LiNbO3 [C2/m] | PBE0@PBE | calculated band gap Eg: 6.3 eV [experimental value: LiNbO3 (R3c): optical gap 3.72 eV (single crystal, nominally pure, congruent composition (Li-deficient), optical transmission edge)]